Calculated properties

According to ωB97X-D3(BJ), the reactant complex of the gas-phase oxidative addition MoCp2 + SiH4 → MoH(SiH3)Cp2 (triplet multiplicity) has a Si–H distance (bond broken in the reaction) of 1.48 Å, a Mayer bond order for the silicon–hydrogen bond that undergoes cleavage in the reaction of 0.95, a Mo-Si internuclear distance for the bond formed in going from reactants to products of 4.25 Å, a Mo-Si MBO (bond formed on reaction) of 0.03, a Mo-H internuclear distance for the bond formed in going from reactants to products of 3.88 Å and a Mo-H MBO (bond formed on reaction) of 0.00.
At the B3LYP-D4/C-PCM level, the transition state in the aqueous cleavage of the Si-H bond of SiH(SiH3)2-H (a cluster model of silicon) by HF with H3O⁺ (3 further explicit waters, etchant at 1 mol/L, its parts already together, direct path with no adduct; at this point: Si-F forms, Si-H breaks and 3 H transfers) shows a Si–H distance to the leaving group of 1.723 Å, an absolute value of the imaginary frequency of 866 1/cm, a forming Si–F bond distance of 1.812 Å and a ∠(incoming group···central atom–leaving group) of 179 deg.
According to ωB97X-D3(BJ), gaseous Si2H6 (name: disilane) has a distance from the silicon centre to a ligand hydrogen atom of 1.485 Å, a distance between the Si atoms of 2.331 Å, a H-Si-H angle (at the central atom) of 109 degrees and a H-Si-Si angle (at the central atom) of 110 degrees.
According to B3LYP-D4/C-PCM, the intermediate in the aqueous cleavage of the Si-H bond of Si(SiH3)2(OH)-H (a cluster model of silicon) by HF (3 further explicit waters, etchant at 1 mol/L, associative path; at this point: adduct) has a Si–H distance to the leaving group of 1.483 Å, a Si-F bond length (entering group) of 1.943 Å and an angle subtended at the central atom by the added group and the leaving group of 84 deg.
According to ωB97X-D3(BJ), the oxidative addition reaction PtCl2(CO) + SiH4 → PtH(SiH3)Cl2(CO) in the gas phase (remark: a species has a lower, rearranged form; the bond is only partly broken in the product) has a separation in the product of the silicon and hydrogen atoms whose bond was cleaved of 1.91 Å, a residual Si···H Mayer bond order in the product after cleavage of that bond of 0.30, a r(Pt–Si) for the bond formed in the product of 2.38 Å, a Pt-Si Mayer BO (bond formed, product) of 0.70, a r(Pt–H) for the bond formed in the product of 1.59 Å and a Pt-H Mayer BO (bond formed, product) of 0.61.
According to ωB97X-V, the reactant complex of the gas-phase oxidative addition Ru(cymene) + SiH2Cl2 → RuH(SiHCl2)(cymene) (triplet; cymene: p-cymene) has a Si–H distance (bond broken in the reaction) of 1.47 Å, a Mayer bond order for the silicon–hydrogen bond that undergoes cleavage in the reaction of 0.94, a Ru-Si internuclear distance for the bond formed in going from reactants to products of 5.22 Å, a Ru-Si MBO (bond formed on reaction) of 0.00, a Ru-H internuclear distance for the bond formed in going from reactants to products of 4.38 Å and a Ru-H MBO (bond formed on reaction) of 0.00.
At the ωB97X-D3(BJ) level, the gas-phase ligand exchange SiH2I2 + SiH2Cl2 → SiHClI2 + SiH3Cl shows a reacting Si-H bond length in reactant 1 of 1.48 Å, a Mayer bond order (MBO) of the reactive Si–H bond in the first reactant of 0.94, a first reactant's Hirshfeld charge on silicon of 0.24 e, a separation between the Si and Cl atoms of the second reactant's reacting bond of 2.04 Å, a MBO(Si–Cl) for the reacting bond in the second reactant of 1.18 and a Hirshfeld partial charge on the Si atom of the second reactant of 0.35 e.
At the B3LYP-D4/C-PCM level, the first transition state in the aqueous cleavage of the Si-H bond of Si(OSiH3)3-H (a cluster model of silicon's native oxide) by two HF (3 further explicit waters, etchant at 1 mol/L, its parts already together, associative path; at this point: Si-F forms and 2 H transfers) shows a Si–H distance to the leaving group of 1.463 Å, an absolute value of the imaginary frequency of 126 1/cm, a forming Si–F bond distance of 2.146 Å and a ∠(incoming group···central atom–leaving group) of 78 deg.
At the B3LYP-D4/C-PCM level, the second transition state in the aqueous oxidation of the Si-H bond of Si(GeH3)F2-H (a cluster model of SiGe) by peracetic acid (3 further explicit waters, etchant at 1 mol/L, multistep oxidation; at this point: H-O forms, Si-H breaks, O-O breaks and H transfer) shows a Si–H distance to the leaving group of 1.571 Å and an absolute value of the imaginary frequency of 552 1/cm.
At the ωB97X-D3(BJ) level, gaseous SiHF⁻ (doublet, anion of: fluorosilylene) shows a Si–H distance of 1.558 Å, a Si–F distance of 1.701 Å and a F–Si–H interatomic angle of 96 deg.
According to B3LYP-D4/C-PCM, the first transition state in the aqueous cleavage of the Si-H bond of Si(GeH3)3-H (a cluster model of SiGe) by OH⁻ (3 further explicit waters, etchant at 1 mol/L, associative path; at this point: Si-O forms) has a Si–H distance to the leaving group of 1.481 Å, an absolute value of the imaginary frequency of 113 1/cm, a forming Si–O bond distance of 2.423 Å and a ∠(incoming group···central atom–leaving group) of 76 deg.
At the ωB97X-D3(BJ) level, the activated complex through which SiHCl$_3$ and SiH$_3$N(CH$_3$)$_2$ exchange ligands in the gas phase to form SiCl$_3$N(CH$_3$)$_2$ and SiH$_4$ (reaction path with spin multiplicity 1) shows a breaking Si–H bond length of 1.74 Å, a Mayer bond order of the scissile silicon–hydrogen bond of 0.42, a breaking Si–N bond length of 2.00 Å, a Mayer bond order of the scissile silicon–nitrogen bond of 0.55, a forming Si–N bond length of 1.81 Å and a Mayer bond order of the incipient Si···N bond of 0.87.